With optB88-vdW//r2SCAN+rVV10, we obtain for the reaction O-H* + Ru(EtCp)2 → O-Ru(EtCp)* + EtCpH (Ru(EtCp)2 = bis(ethylcyclopentadienyl)ruthenium) at a full inhibitor layer of bis(dimethylamino)dimethylsilane (bound by SiMe2(NMe2)2 + 2 H* → SiC4H13N* + C2H7N; 2.0 per nm²), less one molecule per cell, on amorphous WO₃ with an OH density of 4.1 nm⁻², as a model of native W oxide (surface cell area 1.46 nm²) (remark: not checked against measurements; one patch of a glass that a learned potential made) a ΔE, separated reactants → adsorbed products of 0.30 eV and an energy of the separated products relative to the separated reactants of 0.58 eV.
Calculations on the reaction Br* + H* → HBr(g) (recombinative desorption) at neighbouring atoms of two dimers in one row (Si-Br and Si-H) on otherwise H-terminated Si(001)-(2×1) (2.36 nm² supercell) with RPBE//r2SCAN+rVV10 (remark: not checked against measurements) yield a ΔE_rxn (separated products) of 2.79 eV, a ΔE_rxn (adsorbed products, before desorption) of 2.72 eV and an energy of desorption of the gaseous product of 0.08 eV.
Calculations on dissociation of adsorbed CHCHCHC into adsorbed CHCHCH and adsorbed C on the Si-terminated (112) surface of tetragonal WSi₂ with r2SCAN+rVV10//rev-vdW-DF2 (remark: not checked against measurements; the surface itself rearranges) yield a reaction energy at infinite separation of the adsorbed species of 0.92 eV.
Calculations on Al(C₂H₅)₂F(ads) → Al(C₂H₅)₂(ads) + F(ads) on RhAl(110) with mixed Al/Rh termination with optB88-vdW//rev-vdW-DF2 (remark: this method puts whole depositions too far uphill) yield a reaction energy at infinite separation of the adsorbed species of 0.83 eV.
Calculations on the reaction BH₃* + Cl* → BH₂* + HCl* on the Ni(111) surface with r2SCAN+rVV10//rev-vdW-DF2 (remark: not checked against measurements) yield a reaction energy at infinite separation of the adsorbed species of 2.05 eV.
With rev-vdW-DF2, we obtain for loss of one Cl atom from adsorbed Al(CH₃)₂Cl to the surface, forming Al(CH₃)₂* and Cl*, on Al-terminated Al₃Ti(110) (remark: this method puts whole depositions too far uphill; an adsorbate has partly split) a reaction energy at infinite separation of the adsorbed species of -0.05 eV.
With rev-vdW-DF2//r2SCAN+rVV10, we obtain for the reaction MoO2Cl2 → MoO2Cl* + Cl* at a full inhibitor layer of (dimethylamino)trimethylsilane (bound by SiMe3(NMe2) → SiC5H14N* + ½ H2; 2.0 per nm²) on bare Mo(110) (1.54 nm² cell) (remark: not checked against measurements; the inhibitors move aside, over an unknown barrier) a ΔE, separated reactants → adsorbed products of -4.92 eV.
With r2SCAN+rVV10//rev-vdW-DF2, we obtain for *RhI₃ → *RhI₂ + *I over Rh(111) (remark: this method puts whole depositions too far uphill; the slab's lower magnetic state isn't used) a reaction energy at infinite separation of the adsorbed species of -0.05 eV.
Calculations on the reaction CHC(CH)O* → CHCO* + CH* on Ru(10-15) with optB88-vdW//rev-vdW-DF2 (remark: not checked against measurements) yield a reaction energy at infinite separation of the adsorbed species of -0.44 eV.
Calculations on the formation of SiH₃* and HCl* from SiH₄* and Cl* on the Si-terminated (011) facet of PtSi (unit cell with b < a < c) with r2SCAN+rVV10//rev-vdW-DF2 (remark: not checked against measurements) yield a reaction energy at infinite separation of the adsorbed species of 0.66 eV.
Calculations on the reaction (Cp)* → CHCHCHCHCH* on Ni-terminated δ-Ni2Si(100) (axes b < a < c) with optB88-vdW//rev-vdW-DF2 (remark: not checked against measurements) yield a reaction energy at infinite separation of the adsorbed species of 0.87 eV.
Calculations on the reaction [C4H10O3Si]H* + Ru(EtCp)2 → [C4H10O3Si]Ru(EtCp)* + EtCpH (Ru(EtCp)2 = bis(ethylcyclopentadienyl)ruthenium) at a full inhibitor layer of butyltrihydroxysilane (bound by Si(nBu)(OH)3 → SiC4H11O3* + H*; 2.8 per nm²), less one molecule per cell, on methylated amorphous SiO2 (a model of SiOCH), with 2.8 Si-CH3 and 1.4 OH per nm² (1.45 nm² cell) with HSE06-D3(BJ)//r2SCAN+rVV10 (remark: not checked against measurements; one patch of a glass that a learned potential made; the slab may have a lower form) yield a ΔE, separated reactants → adsorbed products of 0.64 eV.
With r2SCAN+rVV10, we obtain for the reaction Si-Si + H2 → Si-H + H-Si of one molecule with one Si-Si bond in a-Si:H with C_H = 10 at.% (simulation cell: H₁₂Si₁₀₈) (at one 2.43 Å bond picked for a low product, with the attacked Si bonded to 4 Si, and the leaving Si to 4 Si at angles of 62°, 91° and 119° to the bond) (remark: this method missed its lab check on reaction energies; a learned potential made the glass; some cells of the glass have a lower form) an E(product) − E(empty glass) − E(free molecule) of -1.30 eV.
With optB88-vdW//rev-vdW-DF2, we obtain for the reaction Ru(EtCp)* → Ru* + (EtCp)* on Ru/Si-terminated CsCl-type RuSi(110) (remark: this method puts whole depositions too far uphill) a reaction energy at infinite separation of the adsorbed species of 1.69 eV.
With optB88-vdW//rev-vdW-DF2, we obtain for the elementary step Al(CH₃)F* → AlF* + CH₃* on NiAl(110) with mixed Al/Ni termination (remark: this method puts whole depositions too far uphill) a reaction energy at infinite separation of the adsorbed species of 0.87 eV.
Calculations on the reaction cyclo[C(CH3)(O)CHCHCHCH]* → (MeCp)* + O* on Ir(211) with rev-vdW-DF2 (remark: not checked against measurements) yield a reaction energy at infinite separation of the adsorbed species of -0.90 eV.